Calculated properties

A (11-20)-oriented surface of ordered In<sub>0.5</sub>Ga<sub>0.5</sub>P<sub>0.5</sub>Sb<sub>0.5</sub> (space group No. 160) (4.2 Å thick) was studied in PBEsol, where its VBM depth below vacuum equals 5.22 eV.
The (11-20) surface of rhombohedral Al4C3 (space group R-3m) (5.0 Å film) was studied in LDA, where its VBM depth below vacuum equals 4.85 eV.
The (0001) surface of ilmenite-type ZnSnO3 (space group R-3) (4.8 Å film) was studied in LDA, where its VBM depth below vacuum equals 7.12 eV.
A (100)-oriented surface of matlockite-type BaFI (13.8 Å thick) was studied in PBEsol, where its VBM depth below vacuum equals 5.19 eV.
Within HSE06@PBE, the (100) surface of rutile GeO2 (space group P42/mnm) (8.8 Å film) is found to have a VBM depth below vacuum of 9.88 eV.
A sheet of Ga2TeSe (space group R3m) (3 layers) was studied in revPBE+D3(BJ) (remark: doubtful), where its VBM depth below vacuum equals 4.40 eV.
A sheet of GeSb<sub>2</sub>Te<sub>4</sub> (space group No. 160) (1 layer thick) was studied in HSE06 (remark: doubtful), where its VBM depth below vacuum equals 4.79 eV.
Within LDA, a (0001) film of CdSnO<sub>3</sub> (~15 Å thick, indexed on the ordered crystal's axes, outermost Cd replaced by Sr) is found to have a VBM depth below vacuum of 3.48 eV.